optB86b-vdW on r2SCAN geometries predicts that Ir migration by the interstitial mechanism in MoSi2 (space group I4/mmm) (remark: not checked against measurements; may not be converged with the cell's size) has a solution energy at the highest saddle (against bulk Ir) of 7.22 eV.

DFT-r2SCAN gives Be migration by the interstitial mechanism in Ta (space group Im-3m) (remark: not checked against measurements) a solution energy at the highest saddle (against bulk Be) of 2.73 eV.

RPBE on r2SCAN geometries gives Znᵢ migration in columbium (Nb) (space group Im3̄m, no. 229) (remark: not checked against measurements) a solution energy at the highest saddle (against bulk Zn) of 3.14 eV.

PBEsol on r2SCAN geometries predicts that Beᵢ migration in wolfram (W) (space group Pm3̄n, no. 223) (remark: not checked against measurements) has a solution energy at the highest saddle (against bulk Be) of 3.92 eV.